{"compound": "Sn2KCsO3", "space_group": "C2", "method": "PBEsol+D3", "hole mass (harmonic mean over directions) [m_e]": 0.245}
{"compound": "MoSnCu6Se4S4", "space_group": "Imm2", "method": "r2SCAN+rVV10", "hole mass (harmonic mean over directions) [m_e]": 0.378}
{"compound": "Pt2Na3KH4", "space_group": "P-4m2", "method": "DFT (PBEsol)", "remark": "doubtful", "hole mass (harmonic mean over directions) [m_e]": 6.044}
{"compound": "CdGaAsSe", "space_group": "R3m", "method": "LMBJ", "hole mass (harmonic mean over directions) [m_e]": 0.212}
{"compound": "Bi4SSeTe4", "space_group": "Cm", "method": "r2SCAN+D3(BJ)", "hole mass (harmonic mean over directions) [m_e]": 0.296, "highest zone-centre vibration of the computed cell [cm⁻¹]": 202.9}
{"compound": "Ba2SH2", "space_group": "P-3m1", "method": "rSCAN", "hole mass (harmonic mean over directions) [m_e]": 0.700}
{"compound": "AlGaSi2O6", "space_group": "P31m", "method": "PBEsol+D3(BJ)", "hole mass (harmonic mean over directions) [m_e]": 0.698}
{"compound": "Cu4LiNa3S4", "space_group": "C2/m", "method": "r2SCAN+D3(BJ)", "hole mass (harmonic mean over directions) [m_e]": 0.332, "energy of mixing from NaCuS and LiCuS in the P63/mmc structure [meV/atom]": 8.080}
{"compound": "GaK4Br5", "space_group": "I4", "method": "rSCAN", "hole mass (harmonic mean over directions) [m_e]": 1.236}
{"compound": "PbScAgO4", "space_group": "I-4", "method": "DFT (PBEsol)", "remark": "doubtful: it relaxed to a cell whose proportions differ from the given one's by over 8%", "hole mass (harmonic mean over directions) [m_e]": 3.703}
{"compound": "HgMg3S4", "space_group": "Cmmm", "method": "PBEsol+D3(BJ)", "remark": "doubtful", "hole mass (harmonic mean over directions) [m_e]": 0.460}
{"compound": "GaIn3Te2SeS", "space_group": "Cm", "method": "HSE06+D3(BJ)", "hole mass (harmonic mean over directions) [m_e]": 0.272, "shear modulus (Hill average) [GPa]": 15.88, "Young's modulus (Hill average) [GPa]": 40.17, "highest zone-centre vibration of the computed cell [cm⁻¹]": 296.5, "energy of mixing from In3GaTe2Se2 and In3GaTe2S2 in the Cm structure [meV/atom]": -1.137, "Poisson's ratio (Hill average)": 0.265}
{"compound": "Lu2TeSeH2", "space_group": "P-6m2", "system": "1 + 1 superlattice", "method": "DFT (PBEsol)", "hole mass (harmonic mean over directions) [m_e]": 0.155, "shear modulus (Hill average) [GPa]": 69.52, "Young's modulus (Hill average) [GPa]": 164.7, "elastic constant C11 [GPa]": 172.1, "elastic constant C12 [GPa]": 45.01, "elastic constant C13 [GPa]": 41.77}
{"compound": "calcium perrhenate", "space_group": "P-3m1", "method": "rVV10", "hole mass (harmonic mean over directions) [m_e]": 3.155, "shear modulus (Hill average) [GPa]": 16.28, "Young's modulus (Hill average) [GPa]": 40.24, "elastic constant C11 [GPa]": 81.52, "elastic constant C12 [GPa]": 26.57}
{"compound": "Al2In2P3Sb", "space_group": "Pmm2", "method": "vdW-DF-C09", "remark": "doubtful", "hole mass (harmonic mean over directions) [m_e]": 0.317}
{"compound": "ZnCdMg2Se4", "space_group": "P-42m", "method": "r2SCAN+D3(BJ)-ATM", "hole mass (harmonic mean over directions) [m_e]": 0.418}
{"compound": "calcium indate", "space_group": "Cmcm", "method": "DFT (PBEsol)", "remark": "doubtful", "hole mass (harmonic mean over directions) [m_e]": 1.317}
{"compound": "AuCa2P", "space_group": "Fm-3m", "method": "DFT (PBEsol)", "remark": "doubtful: the gap is so narrow that the bands may be inverted", "hole mass (harmonic mean over directions) [m_e]": 0.075}
{"compound": "HgMg3O4", "space_group": "Pmmm", "method": "r2SCAN meta-GGA", "hole mass (harmonic mean over directions) [m_e]": 1.058}
{"compound": "PtHgF6", "space_group": "R-3", "method": "PBEsol+U", "remark": "doubtful", "hole mass (harmonic mean over directions) [m_e]": 3.086}
{"compound": "Ca3MgPSbI2", "space_group": "Pm", "method": "r2SCAN+rVV10", "hole mass (harmonic mean over directions) [m_e]": 0.526}
{"compound": "LiGaTe2", "space_group": "P-4m2", "method": "PBEsol+D3(BJ)", "remark": "doubtful", "hole mass (harmonic mean over directions) [m_e]": 0.253}
{"compound": "Cd2Mg2Te3S", "space_group": "Pm", "method": "HSE06 hybrid DFT", "hole mass (harmonic mean over directions) [m_e]": 0.344}
{"compound": "Zn3Be2S3Te2", "space_group": "R3m", "method": "SG4", "hole mass (harmonic mean over directions) [m_e]": 0.311}